Calculated properties

Calculations on ordered Cd0.75Zn0.25Se0.25Te0.75 (P3m1) with HSE06 yield a theoretical Eg (direct) of 1.264 eV and a median energy of optical excitations of 5.057 eV.
Calculations on LaAlOSe2 (P4/nmm) with PBEsol yield an electron effective mass m* of 1.20 m_0.
With HSE06, we obtain for ordered Mg0.5Zn1.5PbTe3 (P3m1) an electron effective mass m* of 0.48 m_0.
Calculations on ordered CdSn0.5Ge0.5S3 (R3) with rev-vdW-DF2 (remark: doubtful: the gap is so narrow that the bands may be crossed or inverted) yield a theoretical band gap Eg of 0.11 eV.
Measurements on MoC (phase not stated) find a Debye temperature of 620 K. With MACE-MPA-0 (machine-learned potential), we obtain for MoC (F-43m) a ΘD (elastic) of 201.6 K.
Calculations on WCr2PtP (P4/mmm) with HSE06 yield a net spin moment of 0.09 μ_B/atom.
Calculations on MoNbRu4Co2 (Pmm2) with SevenNet-0 (machine-learned potential) yield a volume per atom of 13.9 Å³/atom.
With PBEsol, we obtain for ordered Ti2PtSi1.5Ge0.5 (Amm2) a volume per atom of 14.7 Å³/atom.
With r2SCAN, we obtain for Sc2PbSb (Cmcm) an electronic density of states near the Fermi level (within about 0.2 eV) of 0.389 states/eV per atom, an isotropic shear modulus μ (Hill approximation) of 33.92 GPa, a Hill Young's modulus EH of 87.23 GPa, a Voigt-Reuss-Hill Poisson ratio ν_VRH of 0.286, an isotropic aggregate VP of 4.062 km s⁻¹ and a transverse sound velocity vt of the polycrystalline aggregate of 2.225 km s⁻¹.
With PET-OMAD-S (machine-learned potential), we obtain for BaAg2SiSe2Te2 (Fmm2) (ε_[001] = +2%, uniaxial) a volume per atom of 28.4 Å³/atom.
With r2SCAN, we obtain for Ni3AuC (Pm-3m) an electronic density of states near the Fermi level (within about 0.2 eV) of 0.649 states/eV per atom, a spin polarisation near the Fermi level of 16.33 %, an isotropic shear modulus μ (Hill approximation) of 71.75 GPa, a Hill Young's modulus EH of 194.4 GPa, a C11 of 355.1 GPa and a C12 of 156.2 GPa.
Calculations on zinc blende MgSe (F-43m) with mBJ yield a median energy of optical excitations of 7.355 eV.
With HSE06, we obtain for Mn4Co5 (I4/mmm) an electronic density of states near the Fermi level (within about 0.2 eV) of 0.214 states/eV per atom, a spin polarisation near the Fermi level of -5.99 % and a maximum site-projected spin moment of 3.782 μ_B.
Calculations on α-O (C2/m) (-1% uniaxial strain along [010]) with HISS yield a theoretical band gap Eg of 5.52 eV.
With MS0, we obtain for ordered Ga2BiAs0.75Sb0.25 (P3m1) a reflectivity R(λ = 589 nm) of 46.60 %, a refractive index at a wavelength of 589 nm of 4.649, an extinction coefficient at 589 nm of 1.706, a refractive index at a wavelength of 193 nm of 0.940 and an extinction coefficient at 193 nm of 2.297.
Calculations on BeZnGe2N4 (I-42m) with RPA@r2SCAN yield a total energy with respect to the I-4-ordered phase of -4.152 meV per atom.
Calculations on Pd2AuCuSn4 (P-31m) with MACE-MPA-0 (machine-learned potential) yield a B0 of 81 GPa.
With PBEsol, we obtain for Fe3Co2 (P-3m1) a volume per atom of 12.2 Å³/atom.
With WC, we obtain for Fe6AlSi (P4/mmm) an electronic density of states near the Fermi level (within about 0.2 eV) of 0.564 states/eV per atom, a spin polarisation near the Fermi level of -53.14 % and a maximum site-projected spin moment of 2.331 μ_B.
With r2SCAN, we obtain for Sc2FeAl4Sn2 (I4/mmm) a C33 of 180.9 GPa, a C44 of 30.89 GPa, a Voigt-Reuss-Hill Poisson ratio ν_VRH of 0.270, an isotropic aggregate VP of 5.684 km s⁻¹, a transverse sound velocity vt of the polycrystalline aggregate of 3.189 km s⁻¹ and a ΘD (elastic) of 396.9 K.
With HSEsol, we obtain for C7H8O2Te (P-1) a theoretical band gap Eg of 2.93 eV.
With r2SCAN, we obtain for GeSi5 (P-3m1) (uniaxial ε_[0001] = +2%, ε⊥ = 0) (remark: without LO-TO splitting) an ω_max(Γ) of 503 cm^-1.
With r2SCAN+SOC, we obtain for CaMgSb (I4/mmm) a theoretical band gap Eg of 0.00 eV.
Calculations on CdHg5SSe5 (P3m1) with PBEsol yield an isotropic shear modulus μ (Hill approximation) of 14.00 GPa, a Hill Young's modulus EH of 38.58 GPa, a C11 of 71.93 GPa, a C12 of 46.03 GPa, a C13 of 38.23 GPa and a C33 of 83.11 GPa.